Simulation summary

According to ωB97X-D3(BJ), gaseous NbO(OH)3 (name: trihydroxooxoniobium) has a ZPVE of 1.164 eV, a lowest harmonic vibrational frequency of 203 cm^-1 and a highest harmonic frequency of 3944 cm^-1. According to r2SCAN on HSE06 geometries, the Cu_Ti defect in rutile (TiO₂) (charge +2, spin 5/2, about C1 symmetry, nucleus: O with 1 Cu at 1.97 Å and 2 Ti at 2.13 to 2.16 Å, 1.97 Å from the atom with the most spin, mean of 3 alike) (remark: a lower, rearranged state exists; in a test radical the isotropic part was over 25% off the all-electron value) has a ¹⁷O isotropic hyperfine coupling constant of -29.2 MHz and an anisotropic ¹⁷O hyperfine coupling constant b (A∥ = a + 2b) of -21.6 MHz. At the r2SCAN+rVV10//rev-vdW-DF2 level, a (201) slab of CoSi [P2₁3, cubic] (outer planes as cut: Co/Co/Co/Si at depths of 0.0/0.4/0.6/0.8 Å) (remark: not checked against measurements) shows a surface energy per unit area (at mid-range chemical potentials) of 2.95 J m⁻². At the ωB97M-V//ωB97X-D3(BJ) level, the gas-phase ion-pair formation e⁻ + BH(OtBu) → B(OtBu)⁺ (as loosely held pieces) + H⁻ + e⁻ (remark: not checked against measurements) shows a thermodynamic threshold energy at 0 K of 9.67 eV. According to DFT (PBEsol), the band of the Si-H stretch of SiH bonded to three C (4 modes per cell) at the reacting site before the step Si-H* + SiMe3(NMe2) → Si-SiMe3* + HNMe2 on hydrogen-terminated Si-face 4H-SiC(0001) surface (one H on each surface Si) (A_cell = 1.0 nm²) (remark: not checked against measurements) has an integrated IR absorption intensity per cell, polarised along the surface normal of 50 km/mol. According to ωB97M-V//r2SCAN+rVV10, the reaction [C2H3O2]* + Ru(tmm)(CO)3 → [C2H3O2]Ru(tmm)(CO)2* + CO (Ru(tmm)(CO)3 = tricarbonyl(trimethylenemethane)ruthenium) at a full inhibitor layer of acetic acid (bound by AcOH + OH* → C2H3O2* + H2O; 0.7 per nm²) on methyl-functionalized amorphous SiO₂ (model of SiOCH) with 2.8 Si-CH₃/nm² and 1.4 OH/nm² (slab cell with a surface area of 1.45 nm²) (remark: not checked against measurements; an unconfirmed saddle; one patch of a glass that a learned potential made; the slab may have a lower form) has an apparent barrier (transition state vs. separated reactants) of 1.37 eV and an Ea from the adsorbed state of 1.93 eV. According to HSE06 on r2SCAN geometries, an O atom (bonded to 2 Ga and 1 Zn; 4.00 Å from the defect) at interstitial H (charge +1; as a hydroxyl; nearest metals Zn at 2.2 Å, Ga at 2.5 Å, Ga at 2.8 Å, Zn at 2.8 Å and In at 3.0 Å) in amorphous In-Ga-Zn-O (In:Ga:Zn = 3:1:2) (remark: such values missed their lab check; a learned potential made the glass) has a ¹⁷O QCC (C_Q) of 4.82 MHz. According to PW6B95-D3(BJ)//ωB97X-D3(BJ), the post-reaction complex of the abstraction MoOCl₄ + CH₃ → MoOCl₃ + CH₃Cl in the gas phase (2S+1 = 2) (remark: not checked against measurements) has an enthalpy at 298 K with respect to the infinitely separated reactants of -199.0 kJ mol⁻¹. At the r2SCAN-D4/SMD//B3LYP-D4 level, the reaction in water in which HF, acting with HCl, cleaves the Si–O bond of a SiF₃-OSi(OH)₃ cluster used to model SiO₂ (associative mechanism, 3 additional explicit waters, preformed etchant complex at 1 mol/L) (remark: this method missed its lab check; the change with temperature is unreliable) shows a log10 of the reaction rate per bond in 1/s from the Eyring equation at 80 °C with the preassociated etchant complex at 1 M of 7.2. According to ωB97M-V//ωB97X-D3(BJ), gaseous CoCl2(tmeda) (name: dichloro(tetramethylethylenediamine)cobalt) has a Co 3d character of the vertically ionized orbital of 85 %, a Cl 3p character of the vertically ionized orbital of 14 % and a root-mean-square radius of the orbital emptied on vertical ionisation of 1.2 angstrom. At the RPBE//r2SCAN+rVV10 level, the reaction C2H5S* + H2O → EtSH + OH* at a full inhibitor layer of ethanethiol (bound by EtSH → C2H5S* + ½ H2; 6.1 per nm²) on bare Cu(111) (1.48 nm² cell) (remark: r2SCAN+rVV10 missed its lab check on layers' densities and losses) shows an energy of the adsorbed products relative to the separated reactants of 1.73 eV, a ΔEr for non-interacting reactants going to non-interacting products of 1.02 eV, a reaction energy from the separated reactants to the separated products, with the surface annealed of 0.50 eV and a by-product desorption energy of -0.71 eV. At the HSE06 (relaxed in HSE06) + transition-state theory with r2SCAN prefactors level, interstitial H in amorphous In-Ga-Zn-O with an In:Ga:Zn atomic ratio of 1:1:4 (156-atom cell, configuration 3) (remark: a learned potential made the glass; the activation energy is too high, to judge by measurements) shows a diffusion activation energy of the defect (charge state +1, 100–400 °C) of 1.05 eV and a log10 D0 (cm²/s), q = +1, 100–400 °C of -1.9. According to one-shot HSE06 on r2SCAN+rVV10 orbitals and geometries, an unsupported 6-cation-layer Hf₀.₅Zr₀.₅O₂ (110) slab cleaved from the tetragonal P42/nmc phase (indexed with a = 3.6 Å, b = 3.6 Å, c = 5.2 Å, Hf and Zr on alternating planes, each surface with 2 NH in place of O per 26 Å²) (remark: not checked against measurements) has a ΔE_bulk of the parent phase relative to the m-phase (P21/c) of 125.9 meV per cation. At the DFT (r2SCAN) level, Ru migration by the vacancy mechanism in fluorite-type CoSi2 [Fm-3m] (path: the lowest for long-range travel, on Co's site, paired with a vacancy of Co) (remark: a rival form or path lies close; not checked against measurements) shows a lowest principal value of the elastic dipole difference, saddle point minus orientation-averaged ground state (positive = expansive) of -1.6 eV, a middle eigenvalue of ΔP = P_saddle − ⟨P_ground state⟩, with ⟨ ⟩ the average over orientations (positive for lattice expansion) of 9.4 eV and a largest eigenvalue of ΔPij = Pij(saddle) − ⟨Pij(ground state)⟩ averaged over orientations (positive for lattice expansion) of 12.9 eV. According to ωB97M-V/SMD//B3LYP-D4, the aqueous cleavage of the Si-Si bond of SiF-Si at a corner of a ten-atom cage cut from silicon and capped with H, as on a (111) face (a cluster model of silicon) by F⁻ (1 M etchant, 3 more waters treated explicitly, associative channel) (remark: this method missed its lab check; rough, as its top isn't a saddle; B3LYP-D4 and ωB97M-V disagree, so the saddle may be misplaced) has a gas-phase electronic contribution to the activation free energy at 25 °C of -85.8 kJ mol⁻¹, a continuum solvation contribution to ΔG‡ at 25 °C of 96.7 kJ mol⁻¹, a ΔZPE‡ at 25 °C of 3.0 kJ mol⁻¹, a ΔH_therm contribution to ΔG‡(25 °C) of 0.6 kJ mol⁻¹ and an entropic contribution (−TΔS‡) to the Gibbs free energy of activation at 25 °C of 55.3 kJ mol⁻¹. According to r2SCAN on r2SCAN+rVV10 geometries, one HCl molecule in hydrogenated amorphous silicon (a-Si:H) containing 10% hydrogen (H₁₂Si₁₀₈ supercell) (remark: not checked against measurements; a learned potential made the glass; for the intact gas, which may also react with the glass) has a solution energy E_sol at the lowest-energy site (gas-phase reference, negative = bound, median over 5 simulation cells) of 0.11 eV.